TiW3C3 in Pm-3m, cubic
functional: r²SCAN
density: 13.48 g/cm³
cohesive energy: 7.60 eV/atom
states at Fermi level: 0.366 per eV per atom

PbSnS2 in P2_1/c, monoclinic
functional: r2SCAN+rVV10
density: 6.38 g/cm³
energy above competing phases: -1 meV/atom
cohesive energy: 3.78 eV/atom
lab value: PbSnS2 (teallite, Pnma): density 6.57 g/cm³ (calculated from X-ray cell)

Tl4CaTe7 in P4/mbm, tetragonal, NM calculation
functional: r2SCAN+rVV10
density: 7.62 g/cm³
cohesive energy: 2.86 eV/atom

InSn5Te4 in I4/mmm, tetragonal
functional: r²SCAN
density: 6.48 g/cm³
energy above competing phases: 91 meV/atom
cohesive energy: 2.94 eV/atom
states at Fermi level: 0.44 per eV per atom